Computed values

formula & system & theory & remark & increase in Gibbs energy at 25 °C across the pair of points setting the barrier in ωB97M-V [kJ mol⁻¹] \\
\hline
aqueous cleavage of the Si-Si bond of SiH2(OH)-SiH2BH3⁻ (a cluster model of boron-doped silicon) by OH⁻ & 3 further explicit waters, etchant at 1 mol/L, associative path & B3LYP-D4/C-PCM & this method missed its lab check; continuum solvation is poor at so high a charge; B3LYP-D4 and ωB97M-V disagree, so the saddle may be misplaced & 124.3 \\